Computed values

At the optB88-vdW level, Nb2S3Te (space group P3m1) (remark: doubtful) shows an electronic density of states near the Fermi level (within about 0.4 eV) of 0.758 states/eV per atom.
At the GGA-PBE level, NbMoSe4 (space group P-6m2) shows an electronic density of states near the Fermi level (within about 0.4 eV) of 0.391 states/eV per atom.
According to r²SCAN, Si6C5Ge (space group Pmm2, #25) has an electronic density of states near the Fermi level (within about 0.4 eV) of 0.077 states/eV per atom.
At the GGA-PBEsol level, Ag2LaLi (space group P4/mmm, #123) shows an electronic density of states near the Fermi level (within about 0.4 eV) of 0.607 states/eV per atom.
According to GGA-PBEsol, a phosphorus-for-carbon substitution in NbTaCN (space group P3m1, #156) (1 out of 9) has an electronic density of states near the Fermi level (within about 0.4 eV) of 0.380 states/eV per atom.
According to GGA-PBEsol, Al4CuAu (space group I422, #97) has an electronic density of states near the Fermi level (within about 0.4 eV) of 0.331 states/eV per atom.
According to GGA-PBE, substitutional zinc in hexagonal close-packed elemental lithium (1 out of 36) has an electronic density of states near the Fermi level (within about 0.4 eV) of 0.442 states/eV per atom.
According to LDA, In5NAs4 (space group Cm, #8) has an electronic density of states near the Fermi level (within about 0.4 eV) of 0.099 states/eV per atom.
At the GGA-PBE level, NiSeS (space group P2_1/c, #14) shows an electronic density of states near the Fermi level (within about 0.4 eV) of 0.715 states/eV per atom.
At the GGA-PBE level, SnGe (space group Fmmm) (under +3% of biaxial strain in the (001) plane) shows an electronic density of states near the Fermi level (within about 0.4 eV) of 0.474 states/eV per atom.
At the LDA level, ordered CuSe0.5Te0.5 (space group Pmm2, #25) shows an electronic density of states near the Fermi level (within about 0.4 eV) of 0.484 states/eV per atom.
At the GGA-PBE level, Ge6Si5C (space group P3m1, #156) shows an electronic density of states near the Fermi level (within about 0.4 eV) of 0.076 states/eV per atom.